Simulation summary

the sublimation Zn2(C5H11N2)4(s) → Zn2(C5H11N2)4(g) (C5H11N2 has SMILES C=C(C)[N-]N(C)C), molecular crystal, space group P21, 2 formula units per primitive cell / r2SCAN+rVV10//rev-vdW-DF2 (remark: the same calculation in rev-vdW-DF2 missed its lab check on differences between like compounds) / electronic sublimation energy (no vibrational corrections): 156.5 kJ/mol / ΔH_sub(298 K) estimated as ΔE_static − 2RT: 151.6 kJ/mol
Al(C2H5)3Cl adsorbed on NiAl(110) exposing both Al and Ni atoms / RPBE//rev-vdW-DF2 (remark: the same calculation in rev-vdW-DF2 missed its lab check) / energy of formation from Al(s), CH4(g), HCl(g) and H2(g): 4.42 eV
Cu2O(100) with 5.6 bridging OH per nm² (a model of copper's native oxide), carrying the product of O-H* + RuO4 → O-RuO3(OH)*, reaction RuO3(OH)* + H2 → RuHO3* + H2O, 1.43 nm² cell / optB88-vdW//r2SCAN+rVV10 (remark: not checked against measurements; its electronic state is in doubt; the precursor's own reaction is doubtful) / final-state energy with products adsorbed, relative to reactants at infinite separation: -0.43 eV / energy of desorption of the volatile product: 0.52 eV
a-Si2N2O with mixed termination (1.7 NH2 + 3.4 OH + 3.4 NH per nm²), reaction PH3 → PH2* + H* (with the H going to the surface's N or O, opening one of the surface's Si-N bonds), 1.18 nm² periodic slab, gas held at 10 Pa / transition-state theory on r2SCAN+rVV10 (remark: this method missed its lab check on sticking probabilities; its edge-sharing tetrahedra may be unusually reactive; one patch of a glass that a learned potential made; the slab has a lower form) / activation energy for reaction out of the adsorbed state from the Arrhenius equation at 250 °C: 1.89 eV / log10(A / s⁻¹) for the reaction from the adsorbed state at 250 °C: 11.2 / log10 of the rate constant from the adsorbed state in s⁻¹ at 250 °C: -7.0 / common logarithm of the rate coefficient for the reverse process (per second) at 250 °C: 0.2 / lg(rf / s⁻¹) per site, reverse reaction excluded, T = 250 °C: -14.7
clean (110)-oriented RuAl surface, F atom (bonded to Al of the surface) of reacted SF4 (split into FS (on Ru), F (on Al) and 2 × F (on Al and Ru)), surface coverage 1.00 nm⁻² / PBEsol ΔSCF on r2SCAN+rVV10 geometries (remark: not checked against measurements; other products may be lower) / F 1s binding energy shift relative to the average over inequivalent F atoms bonded to S in gas-phase SF4, with the adsorbate-free surface's work function added: -5.02 eV
amorphous InGaZnO_x (In/Ga/Zn molar ratio 2/1/2), In atom (neighbours O at 2.10, 2.12, 2.13, 2.20, 2.21 and 2.60 Å; nearest metal Ga at 2.92 Å; 4.95 Å from the defect) at an O vacancy (charge +1; the missing O was bonded to 1 In, 1 Ga and 1 Zn; nearest metals Ga at 1.9 Å, Zn at 2.1 Å, Zn at 2.6 Å, In at 3.0 Å and Ga at 3.7 Å) / HSE06 on r2SCAN geometries (remark: a learned potential made the glass; this form is never the stable one in HSE06) / l = 0 component of the spin population in the atom's PAW augmentation sphere: 0.004 electrons / np↑ − np↓ within the atomic PAW sphere: 0.005 electrons / d-orbital spin population in the atom's PAW sphere: 0.002 electrons
dissociation of adsorbed Ir(CH2CHCH2)3 into adsorbed Ir(CH2CHCH2)2(CH2CHCH) and H on the Al/Ir-terminated IrAl(110) surface / rev-vdW-DF2 (remark: the barrier may be too low, as DFT didn't follow the whole path) / d(C–H) at the transition state for the bond being cleaved: 1.57 Å / TS imaginary mode frequency with a frozen slab (absolute value): 600 cm⁻¹ / q_Bader(ads) at the TS: 0.21 e / zero-point vibrational energy correction to the forward reaction barrier: -0.09 eV
3C-SiC in F-43m, V on C's site, charge +3, V relaxed off the site, like an interstitial beside a vacancy, no free-carrier scattering, 1e20 defects/cm³ / HSE06 (partly with r2SCAN force constants) + T-matrix and Boltzmann transport (remark: the same calculation in r2SCAN missed its lab check on dopants that give free carriers; the defect's scattering is probably a little low; may not be converged in the phonon mesh) / κL (300 K, boundary MFP 20 nm): 24.9 W/mK / κL (300 K, boundary MFP 100 nm): 46.0 W/mK / κL (300 K, boundary MFP 1000 nm): 71.8 W/mK
reaction Ru(C2H5)Cp(CO)2(g) + 6 H2(g) + NH3(g) → Ru(s) + HCN(g) + 2 CO(g) + 6 CH4(g) / RPBE//rev-vdW-DF2 (remark: this method missed its lab check, putting depositions too far uphill) / reaction energy (electronic): -3.47 eV / reaction free energy at 200 °C with each gas at 1 bar: -4.02 eV / reaction free energy at 300 °C with each gas at 1 bar: -4.26 eV / reaction free energy at 400 °C with each gas at 1 bar: -4.48 eV
H_i defect in amorphous In-Ga oxide, cation ratio In:Ga = 2:1, defect charge -1, H bridging two In at 1.78 and 2.04 Å, H to nearest O 2.29 Å / r2SCAN (remark: a learned potential made the glass; this method's wavenumbers just missed their lab check) / highest harmonic vibrational frequency of H: 1637 cm⁻¹ / net charge on H by Bader partitioning: -0.41 e
clean Si(001)-2×1 with −1.5% in-plane biaxial strain, reaction AsH3(g) → AsH2* + H* (dissociative adsorption) at the two atoms of one dimer (bare Si and bare Si), in-plane supercell area 2.29 nm² / RPBE//r2SCAN+rVV10 (remark: r2SCAN+rVV10 missed its lab check on barriers) / activation energy with respect to the adsorbed reactant: 0.55 eV / transition-state energy relative to the separated reactants: 0.14 eV / activation energy of the reverse reaction: 1.95 eV
Si–O bond-breaking reaction of the HF2⁻ anion with the gallium silicate cluster Si(OH)3-OGa(OH)2(H2O) in water, plus 3 explicit H2O, etchant conc. 1 M, proceeding associatively / LC-ωPBE-D3(BJ)/SMD//B3LYP-D4 (remark: this method missed its lab check; the change with temperature is unreliable; the metal has fewer neighbors than in many solids, so may react far more easily than its film; the metal may hold too few waters; forms with a further bridge, which can be much lower, were left out) / log10(k_Eyring/s⁻¹) per bond at 80 °C with 1 mol/L etchant: 5.9
indium at the Σ11 (332)[1-10] symmetric tilt boundary of body-centered cubic Mo, substituted for Mo where the boundary is most open, one solute atom per 0.93 nm² of grain boundary / r2SCAN (remark: this method missed its lab check) / solute segregation energy, referenced to a substitutional site in bulk Mo (negative values favour segregation): -0.74 eV
CoSi2 in #225, tungsten diffusion by exchange with a vacancy, occupying the Co lattice site, associated with a missing Co atom / RPBE on r2SCAN geometries (remark: the same calculation in r2SCAN missed its lab check; an upper bound; a lower path may be missing) / activation energy for diffusion with a frozen-in vacancy concentration: 1.43 eV
Cl2 on the chlorinated (-111) surface of monoclinic HfO2, carrying 2.3 terminal and 6.9 bridging Cl per nm², intact molecule, surface coverage 0.76 nm^-2 / r2SCAN+rVV10 / net Bader charge of the adsorbate: -0.05 e / vacuum energy level shift on adsorption: 0.10 eV
wurtzite-type AlN with zinc substituted on 16.7% and silicon on 16.7% of the cation sites, (0001) film, -2% biaxial strain, one Al32Zn8Si8N48 SQS / r2SCAN+rVV10 / cell volume normalised by the number of cation sites: 20.16 Å³ / c/a axial ratio: 1.664 / average internal structural parameter u: 0.3739 / (σxx + σyy)/2 with z along the plane normal, tensile positive: -10.1 GPa
[Fe(NH3)3(H2O)3]²⁺ complex in water, octahedral environment, total spin 2 / ωB97M-V/SMD//B3LYP-D4 with no outer waters / lowest Wiberg bond order from Fe to ammonia: 0.20 / highest Wiberg bond order from Fe to ammonia: 0.21 / Fe–OH2 Wiberg bond index: 0.13
InN, zinc at an interstitial site (Zn_{i}) / HSE06 (remark: a further charge may be stable; a lower state may be missing; this method missed its lab check) / most positive thermodynamically stable charge state: 2 e / lowest charge state that is stable: 0.00 e
wurtzite Al0.75Sc0.25N with Zn on 2.08% of the cation sites and Zr on 2.08% of the cation sites, stress-free, one quasi-random Al34Sc12ZrZnN48 cell, single domain / PBEsol (remark: not checked against measurements) / elastic tensor component C11: 304 GPa / elastic tensor component C12: 145 GPa / elastic tensor component C13: 128 GPa / elastic tensor component C33: 221 GPa / elastic tensor component C44: 95 GPa
the gas-phase dissociation SnH3(SiH3) → SnH2(SiH3) + H / r2SCAN-D4//ωB97X-D3(BJ) (remark: not checked against measurements) / BDE(0 K): 3.03 eV
reaction Mo((CH3)3CN)2(N(CH3)2)(NH)* → Mo((CH3)3CN)2(N(CH3)2)* + NH* on Mo/N-terminated β-Mo2N(001) / harmonic transition-state theory on optB88-vdW//rev-vdW-DF2 (remark: the same calculation in rev-vdW-DF2 missed its lab check on barriers; the program warned about an electronic state) / base-10 logarithm of the forward reaction rate constant in s⁻¹ at 200 °C: 1.3 / base-10 logarithm of the forward reaction rate constant in s⁻¹ at 300 °C: 3.3 / base-10 logarithm of the forward reaction rate constant in s⁻¹ at 400 °C: 4.7 / common logarithm of the rate constant of the back reaction in s⁻¹ per site, at 300 °C and unit coverages: 3.7
intermediate in the aqueous cleavage of the Si-C bond of Si(OH)3-CH2SiH3 (a cluster model of SiC or SiCO) by HF2⁻, no further explicit waters, etchant at 1 mol/L, associative path; at this point: adduct / B3LYP-D4/C-PCM / r(Si–C_leaving): 1.879 Å / silicon–fluorine distance in the new bond: 1.767 Å / angle between the newly formed bond and the leaving-group bond: 92 deg
O vacancy near the interface of monoclinic HfO2(001) on amorphous SiO2, 2.2 Å into the amorphous SiO2 from interface 1, total charge 0, reaction: among the atoms of Si-Si + a free H atom, a step that breaks Si-Si and Si-O and forms Si-H / HSE06 (remark: one path at one site in one model; not checked against measurements) / energy of the initial state relative to the neutral site alone and a free H atom: 0.02 eV / energy of the final state relative to the neutral site alone and a free H atom: -1.17 eV
(Sc, Nb) co-doped monoclinic HfO2 (P21/c) with 6.25% Sc and 6.25% Nb on the cation sites, fully relaxed, single Hf28Sc2Nb2O64 SQS / PBEsol (remark: not checked against measurements) / smallest pseudocubic lattice constant: 5.085 Å / second-longest pseudocubic lattice parameter: 5.165 Å / long-axis lattice parameter of the pseudocubic cell: 5.261 Å
monoclinic ZrO2, oxygen–hydrogen defect pair (O_{i}–H_{i}), lowest-energy structure taken separately for each charge / DD-r2SCAN (remark: the pair may not be bound; not checked against measurements) / transition level ε(3−/−) measured from the VBM: 5.02 eV / shift per unit pressure of the (-1/-3) defect level measured from the valence band edge, ET − EV: 19 meV/GPa / shift per unit pressure of the (-1/-3) trap depth measured from the conduction band edge, EC − ET: -17 meV/GPa
third intermediate in the aqueous cleavage of the Si-O bond of Si(OSiH3)3-OH (a cluster model of SiO2) by HF with H3PO4, 3 further explicit waters, etchant at 1 mol/L, its parts already together, associative path; at this point: adduct / ωB97M-V/SMD//B3LYP-D4 / Wiberg bond order between the central Si and the leaving O: 0.33 / q_IAO(central Si): 1.92 e / intrinsic atomic orbital (IAO) charge of the departing oxygen: -0.68 e / WBI(Si–F, new bond): 0.53
Sc5Si3 in #193, crystal structure from r2SCAN / HSE06 + Boltzmann transport with a constant mean free path (remark: the same calculation in r2SCAN missed its lab check) / apparent carrier concentration from the magnitude of the mean Hall coefficient at 295 K: 0.951 ×10²² cm⁻³ / Hall mobility μH at 295 K per nanometer of mean free path: 1.98 cm² V⁻¹ s⁻¹
Pca2_1 HfO2:(La,Ti) with 12.5% La and 6.25% Ti on the cation sublattice and 3.12% charge-compensating V_O on the O sublattice, fully relaxed, one Hf26La4Ti2O62 special quasirandom structure (SQS), single-domain, x_1 along the long axis and x_3 along P, with P referenced to fluorite / PBEsol (remark: not checked against measurements; the polar phase is strongly distorted; functionals disagree widely) / piezoelectric stress coefficient e33: -1.08 C/m²
amorphous In-Ga oxide (In:Ga = 3:1), O atom (bonded to 2 In and 2 Ga at 1.90 to 2.19 Å), defect-free, quenched sample 1 / r2SCAN (remark: such values missed their lab check; a learned potential made the glass) / NQCC C_Q for ¹⁷O: 2.35 MHz / quadrupolar asymmetry parameter ηQ: 0.33
shandite Ni3Sn2S2, crystal structure from r2SCAN / r2SCAN / vF (Fermi-surface average): 4.54 ×10⁵ m/s
dissociation step *W(CH3)5 → *W(CH3)4 + *CH3 on the (110) facet of W / optB88-vdW//rev-vdW-DF2 (remark: the same calculation in rev-vdW-DF2 missed its lab check; no saddle, as the path falls straight to the products) / maximum energy along the proposed reaction path, relative to the adsorbed reactant: 0.04 eV
one Fe atom on free-standing pristine monolayer 1H-TaS2 / rev-vdW-DF2 (remark: not checked against measurements; assumes that the spin changes freely) / energy barrier for passing through the monolayer from the landing site: 2.34 eV